When rhombohedral osmium ruthenium arsenide Os5Ru4As6 in R3 is calculated with SevenNet-0 (machine-learned potential), the formation energy is 0.13 eV/atom.
When Y_{Ca} in rhombohedral Ca-Pd-Zn compound Ca2Pd3Zn in R-3m (1 in every 8 substituted) is calculated with DFT (PBEsol), the density of states within about 0.4 eV of the Fermi level is 0.371 states/eV per atom.
We ran DFT (PBEsol) on tetragonal Ti-Mo compound Ti4Mo(100) surface in I4/m (film thickness 10.7 Å) and found that its work function is 3.81 eV.
We ran HSE06 hybrid DFT on Al substituting for Pb (site 2 of 3) in Pb3Sn2HgTe6 in Pm (1 in 6) and found that its density of states within about 0.4 eV of the Fermi level is 0.160 states/eV per atom.